First-principles data

* zinc-blende indium monophosphide, uniaxial ε_[111] = -1.5%, ε_⊥ = 0: GFN1-xTB (tight binding) E(ε) − E(0) 2.098 meV per atom, axial stress under uniaxial loading (tensile positive) -1.705 GPa
* Al1 Ga1 O3 (R3m, No. 160), (0001) plane strained biaxially by +1%: rev-vdW-DF2 E(ε) − E(0) 0.977 meV per atom
* carborundum (Cmmm, No. 65), applied [010]–[100] shear of +2.25%: LDA E(ε) − E(0) 0.289 meV per atom, tangential stress 0.314 GPa
* digold sulfide (Pn3̄m, No. 224), (001) plane strained biaxially by -1%: r2SCAN E(ε) − E(0) 0.291 meV per atom, mean biaxial stress (tension positive) -0.181 GPa
* zinc-blende ZnS, uniaxial ε_[111] = +1%, ε_⊥ = 0: PBE+D3(BJ) E(ε) − E(0) 0.775 meV per atom, axial stress under uniaxial loading (tensile positive) 1.381 GPa
* TaNi2 (I4/mmm), +2% uniaxial strain along [110]: PET-MAD-S 1.6 (machine-learned potential) E(ε) − E(0) 4.951 meV per atom, axial stress under uniaxial loading (tensile positive) 6.171 GPa
* AuGa2 (Fm-3m), +1.5% biaxial strain in the (001) plane: r2SCAN (remark: doubtful) E(ε) − E(0) 2.359 meV per atom
* vacancy-ordered double perovskite cesium titanium(IV) chloride, (001) plane strained biaxially by +0.8%: PET-OMAD-S (machine-learned potential) E(ε) − E(0) 0.227 meV per atom, mean biaxial stress (tension positive) 0.152 GPa
* Ba1 Mg2 Sb2 (P3̄m1, No. 164), (0001) plane strained biaxially by -1.6%: PBE+D3 E(ε) − E(0) 4.363 meV per atom, mean biaxial stress (tension positive) -1.385 GPa
* Al1 In2 N3 (I4̄m2, No. 119), under uniaxial strain of +1.2% in the [001] direction: PBEsol E(ε) − E(0) 0.624 meV per atom, axial stress under uniaxial loading (tensile positive) 1.277 GPa
* ordered Sn₀.₅Ge₀.₂₅Si₀.₂₅ (P4̄m2, No. 115), uniaxial ε_[001] = +3%, ε_⊥ = 0: LDA E(ε) − E(0) 7.338 meV per atom, axial stress under uniaxial loading (tensile positive) 2.904 GPa
* ordered Ge₀.₂₅Si₀.₇₅ (Fmm2, No. 42), under uniaxial strain of +1% in the [100] direction: GFN1-xTB (tight binding) E(ε) − E(0) 0.839 meV per atom, axial stress under uniaxial loading (tensile positive) 1.125 GPa
* tetragonal zirconium(IV) oxide, (001) plane strained biaxially by +1%: rigid-ion Morse (force field) (remark: doubtful) E(ε) − E(0) 5.017 meV per atom, mean biaxial stress (tension positive) 7.182 GPa
* HAlO2 (Pmn21), +3% biaxial strain in the (001) plane, other dimensions held: PBE+D3(BJ) E(ε) − E(0) 16.24 meV per atom, mean biaxial stress (tension positive) 11.18 GPa
* Al2 As1 In1 P2 (I4̄m2, No. 119), (001) biaxial strain, ε_∥ = +3%, ε_⊥ = 0: revTPSS E(ε) − E(0) 19.52 meV per atom, mean biaxial stress (tension positive) 4.388 GPa
* alpha-alane (aluminum trihydride), (0001) plane strained biaxially by +1.5%: PBE E(ε) − E(0) 0.308 meV per atom, mean biaxial stress (tension positive) 0.679 GPa
* zinc-blende GaAs (F-43m), -3% biaxial strain in the (001) plane: MS2 E(ε) − E(0) 14.75 meV per atom, mean biaxial stress (tension positive) -4.118 GPa
* zinc-blende cadmium(II) selenide (F4̄3m, No. 216), (001) plane strained biaxially by +1.6%: vdW-DF-cx E(ε) − E(0) 1.637 meV per atom, mean biaxial stress (tension positive) 0.564 GPa
* CrB-type nickel monoboride, (100) plane strained biaxially by -2.4%: PET-OMAD-S (machine-learned potential) E(ε) − E(0) 10.86 meV per atom, mean biaxial stress (tension positive) -9.713 GPa
* NaNCO (R3m), +2% biaxial strain in the (11-20) plane: PET-OMat-S (machine-learned potential) E(ε) − E(0) 2.269 meV per atom, mean biaxial stress (tension positive) 1.199 GPa
* antifluorite dilithium sulfide, applied [110]–[001] shear of +4.5%: SCAN E(ε) − E(0) 3.535 meV per atom, tangential stress 1.603 GPa
* rhombohedral KNbO3 (R3m), -2.25% biaxial strain in the (0001) plane, other dimensions held: PBE E(ε) − E(0) 13.82 meV per atom, mean biaxial stress (tension positive) -8.020 GPa
* AlBN2 (R3m), -0.5% uniaxial strain along [0001]: PET-OMAD-S (machine-learned potential) E(ε) − E(0) 0.425 meV per atom, axial stress under uniaxial loading (tensile positive) -3.201 GPa
* Al1 B1 N1 P1 (R3m, No. 160), applied [11̄00]–[0001] shear of +4.5%: PET-MAD-S 1.6+D3(BJ) (machine-learned potential) E(ε) − E(0) 5.926 meV per atom, tangential stress 3.679 GPa
* zinc-blende ZnSe, (001) plane strained biaxially by -1%: PBE E(ε) − E(0) 1.222 meV per atom, mean biaxial stress (tension positive) -0.751 GPa
* ZrSiC2 (P3m1), +2.4% uniaxial strain along [11-20], other dimensions held: r2SCAN E(ε) − E(0) 6.156 meV per atom, axial stress under uniaxial loading (tensile positive) 6.077 GPa
* potassium lanthanum sulfide (R3̄m, No. 166), (0001) plane strained biaxially by +3%: PET-OMAD-S (machine-learned potential) E(ε) − E(0) 10.20 meV per atom, mean biaxial stress (tension positive) 1.729 GPa
* ZnTe (F-43m), +3% biaxial strain in the (001) plane, other dimensions held: Stillinger-Weber (force field) E(ε) − E(0) 18.19 meV per atom, mean biaxial stress (tension positive) 3.349 GPa
* antifluorite disodium selenide, (111) plane strained biaxially by +1%: PBEsol E(ε) − E(0) 0.699 meV per atom, mean biaxial stress (tension positive) 0.491 GPa
* Ni1 P4 Si3 (I4̄2m, No. 121), (001) plane strained biaxially by +2%: r2SCAN E(ε) − E(0) 7.855 meV per atom, mean biaxial stress (tension positive) 3.604 GPa
* ordered Si₀.₅Ge₀.₂₅Sn₀.₂₅ (P4̄m2, No. 115), (001) plane strained biaxially by -1%: GFN1-xTB (tight binding) E(ε) − E(0) 1.415 meV per atom, mean biaxial stress (tension positive) -0.861 GPa
* alpha-germanium(II) telluride (R3m, No. 160), (0001) biaxial strain, ε_∥ = +1.5%, ε_⊥ = 0: r2SCAN E(ε) − E(0) 3.945 meV per atom, mean biaxial stress (tension positive) 1.597 GPa